DFT results

- polar orthorhombic (Pca21) Hf0.5Zr0.5O2 with Y on 6.25% of the cation sites, Ti on 3.12% of the cation sites and compensating vacancies on 1.56% of the O sites, stress-free, one quasi-random Zr15Hf14Y2TiO63 cell: HSE06 on r²SCAN+rVV10 geometries (remark: not checked against measurements) computed band gap (counting any defect levels) 4.37 eV